Simulation summary

LaAuAs (space group P3m1, no. 156) by DFT-r2SCAN → interband ε2 (0.5 eV) 0.57, interband ε2 (0.75 eV) 9.1, interband ε2 (1 eV) 7.1, interband ε2 (1.25 eV) 10, interband ε2 (1.5 eV) 14, interband ε2 (2 eV) 20
CoNiZn2 (space group P4/mmm) by DFT-r2SCAN → mean Bader basin volume (Co) 12.0 Å³, mean Bader basin volume (Ni) 12.2 Å³, mean Bader basin volume (Zn) 11.3 Å³
YIrGa4Al (space group P4/mmm) by DFT-r2SCAN → wavelength (dip in reflectance) 430 nm, reflectance (dip in reflectance) 46 %
C8H10N8O4Zn2 (space group C2/c, no. 15) by r2SCAN+rVV10 → hole mass (at 6° from c) 8.0 m_e, hole mass (at 6° from the normal to the bc plane) 46 m_e
La4Ge5Si2 (space group P2/m, no. 10) by DFT-r2SCAN → volume 24 Å³ per atom
Fr2NaAmI6 (space group Fm-3m, no. 225) by r2SCAN+rVV10 → calculated band gap 0.2 eV
SrMgSn (space group P4/nmm, no. 129) by DFT-r2SCAN → absorption of a small sphere in water (400 to 700 nm) 10 μm²/μm³, absorption of a small sphere in water (700 to 1350 nm) 1.1 μm²/μm³
HgC3NH4Br2 (space group P-1) by r2SCAN+rVV10 → electrons per atom (filled shells, N 2p) 3.6, band centre from the valence band top (filled shells, N 2p) -4.36 eV, electrons per atom (filled shells, H 1s) 0.7, band centre from the valence band top (filled shells, H 1s) -5.40 eV, electrons per atom (filled shells, Hg 5d) 9.9, band centre from the valence band top (filled shells, Hg 5d) -5.65 eV